DFT results

Compound & Symmetry & Case & lab value & Theory & Remark & Result \\
\hline
Gd2W3Si4 & P21/c & - & - & PBE+U & - & heat of formation -0.48 eV per atom \\
MgZnO2 & P3m1 & -0.8% uniaxial strain along [0001] & - & PBE+D3 & - & hole conductivity effective mass (directional harmonic mean) 1.007 m₀ \\
Ba3MnAg10 & Immm & - & - & GGA-PBE & - & a 4.847 Å; b-axis lattice constant 9.884 Å; c lattice constant 14.60 Å \\
tetragonal ordered PbS$_{0.4}$Se$_{0.4}$Te$_{0.2}$ & I4mm & I4mm order with 20% unlike pairs & - & PET-OMAD-S (machine-learned potential) & - & ΔE relative to the I4mm ordered structure (60% unlike pairs) 0.133 meV/atom \\
B1 CsF & - & +1.5% biaxial strain in the (001) plane & unstrained CsF (Fm-3m): electronic permittivity 2.17 (low temperature); unstrained CsF (cubic, Fm-3m): refractive index 1.477 (single crystal, at 589 nm, 298 K) & GGA-PBEsol & - & lowest zone-centre optic mode frequency (negative when imaginary) 100.4 cm-1; ⟨ε$_{∞}$⟩ 2.387; long-wavelength index of refraction (isotropic average) 1.545; n$_{e}$ − n$_{o}$ 0.007 \\
cubic Ag1 Ba2 Sb1 & Fm$\bar{3}$m & - & - & PBE+D3(BJ) & - & cell volume per atom 34.9 Å^3/atom \\
2H delafossite AlCuO$_{2}$ & - & at 3 GPa & - & GGA-PBE & - & electron band mass 0.66 m₀ \\
SnPbSeTe & R3m & - & - & HSE06@PBE & - & calculated E$_{g}$ 0.39 eV \\
tetragonal Nb1 Ru9 Ta1 Ti1 & P4mm & - & - & GGA-PBE & - & density of states within about 0.4 eV of the Fermi energy 1.205 states/eV per atom \\
Pt3Pd3GeSi2 & P-62m & +2.4% biaxial strain in the (0001) plane & - & GGA-PBEsol & - & density of states within about 0.2 eV of the Fermi energy 0.183 states/eV per atom \\
InGa2PAs2 & P3m1 & - & - & GGA-PBE & - & cell volume per atom 24.8 Å^3/atom \\
rhombohedral Cl4 Cs6 O1 & R$\bar{3}$c & on the lattice of Cs6OBr4 & - & DFT-LDA & doubtful & hole conductivity effective mass (directional harmonic mean) 5.744 m₀ \\